Calculated properties

- ZnNi3B4O10 in P1: r2SCAN+U E above hull 19 meV atom⁻¹, volumetric mass density 4.35 g cm⁻³
- LiScC2N4 in Pbcn, orthorhombic: r2SCAN shifted to the HSE06 gap RI at 589 nm (along a) 2.62, b-axis refractive index at 589 nm 1.79, refractive index nc at 589 nm 1.81
- Pd5Mg2 in C2/c, monoclinic: r2SCAN shortest Mg–Pd distance 2.67 Å
- Na6MnSe4 in P63mc: r2SCAN+rVV10 linear pressure coefficient of Eg 63.9 meV/GPa, calculated band-gap deformation potential dE_g/d ln V -1.84 eV, calculated slope of the minimum direct gap vs. ln(V/V0) -1.84 eV, d ln M/d ln V 0.02, bulk modulus 28.9 GPa
- Cr2WV in F-43m, cubic: r2SCAN density of states at the Fermi level 0.78 per eV per atom
- Sc3Al in P63/mmc: r2SCAN ħω_p 2.70 eV, root mean square (RMS) electron velocity on the Fermi surface 2.67 ×10⁵ m/s, ρ0λ product 19.5 ×10⁻¹⁶ Ω m², ħω_p,min 2.63 eV, largest intraband plasma frequency 2.82 eV, best-axis ρλ 17.6 ×10⁻¹⁶ Ω m²
- AlCuAg2 in P4mm, tetragonal: r2SCAN magnitude of the Al quadrupole coupling constant 0.703 MHz, position of the highest-frequency peak in the aluminum NQR spectrum 0.211 MHz
- Al10Ru2Gd in Cmcm, orthorhombic: r2SCAN elastic constant C44 77.2 GPa, elastic constant C55 77.6 GPa, elastic constant C66 58.3 GPa